[r²SCAN + transition-state theory with r²SCAN vibrations] Al6Re in #63, stoichiometric compound (remark: this method missed its lab check on diffusion in compounds; a lower path may exist): Arrhenius activation energy of the c-axis mass-transport diffusion coefficient of Re (not the tracer coefficient) at 300 °C = 4.35 eV, log₁₀ of the c-axis Re diffusivity for net mass transport (not the tracer diffusivity) in cm²/s at 100 °C = -56.4, log₁₀ of the c-axis Re diffusivity for net mass transport (not the tracer diffusivity) in cm²/s at 300 °C = -35.9, log₁₀ of the c-axis Re diffusivity for net mass transport (not the tracer diffusivity) in cm²/s at 400 °C = -30.2, pre-exponential factor of the net-transport (non-tracer) diffusion coefficient of Re along the c axis = 200 cm²/s, ΔV* for Re diffusion ∥ c (net transport, not tracer) = -1.12 atomic volumes